Computed values

Pd3Pt on amorphous ZrO2 was studied in r²SCAN (remark: a learned potential made the glass; this method failed a lab check: effective work function on HfO₂), where its effective work function equals 4.96 eV.